Mg2TaVO6 [R3] | r2SCAN+U | V<sub>zz</sub> at the Ta nucleus 4.48 ×10²¹ V/m² | tantalum electric field gradient (EFG) asymmetry parameter 0.01 | absolute value of the nuclear quadrupole coupling constant of tantalum 344 MHz | highest zero-field quadrupole resonance frequency of the Ta nuclei 73.6 MHz | V<sub>zz</sub> at the V nucleus 8.14 ×10²¹ V/m² | vanadium electric field gradient (EFG) asymmetry parameter 0.01
CaLaCuTeS<sub>2</sub> [No. 63] | r2SCAN+rVV10 | V<sub>zz</sub> at the Ca nucleus -1.84 ×10²¹ V/m² | calcium electric field gradient (EFG) asymmetry parameter 0.17 | absolute value of the nuclear quadrupole coupling constant of calcium 1.82 MHz | highest zero-field quadrupole resonance frequency of the Ca nuclei 0.388 MHz | V<sub>zz</sub> at the La nucleus 7.53 ×10²¹ V/m² | lanthanum electric field gradient (EFG) asymmetry parameter 0.20